First-principles data

BaMg2Pt3 in P6/mmm, No. 191 by r2SCAN -> quadrupole coupling size (Mg) 12.2 MHz, highest NQR line (Mg) 3.67 MHz
Ba2MnNbO6 in Pnma, No. 62 by r2SCAN+U -> energy above hull 1 meV/atom, density 6.40 g/cm³
PaHCl2 in P63/mmc by HSE06 -> calculated least direct gap 0.22 eV
Ba5Sn2As in I4/mcm, No. 140 by r2SCAN -> energy of formation -0.88 eV per atom
PuB12 in Fm-3m, No. 225 by r2SCAN -> energy of formation -0.28 eV per atom
SrPdWO6 in P312, No. 149 by r2SCAN -> field gradient Vzz (Sr) -3.63 ×10²¹ V/m², field gradient's asymmetry (Sr) 0.00, quadrupole coupling size (Sr) 26.7 MHz, highest NQR line (Sr) 4.46 MHz, field gradient Vzz (W) 12.3 ×10²¹ V/m², field gradient's asymmetry (W) 0.00
Y2Ni3IrGe4 in P-4m2, No. 115 by r2SCAN -> electrons per atom (filled shells, Ge 4s) 1.4, band centre from the Fermi level (filled shells, Ge 4s) -9.47 eV, electrons per atom (filled shells, Ge 4p) 3.0, band centre from the Fermi level (filled shells, Ge 4p) -3.86 eV
BaNi2In5 in Immm by r2SCAN -> mean Bader charge (Ba) 1.23 e, mean Bader charge (Ni) -0.61 e, mean Bader charge (In) 0.00 e